According to HSE06, SrCdHf2O6 (#146) has a calculated bandgap energy of 5.2 eV.